{"compound": "AlFe7", "space_group": "I4/mmm, No. 139", "system": "(001)-plane biaxial strain: +2.4%", "method": "DFT-PBEsol", "unit-cell edge length a [angstrom]": 4.051, "lattice parameter c [angstrom]": 11.04, "density [g/cm^3]": 7.661, "average nearest-neighbor distance [angstrom]": 2.430, "shortest Fe–neighbor distance in the first coordination shell [angstrom]": 2.414, "longest Fe bond length in the first coordination shell [angstrom]": 2.864}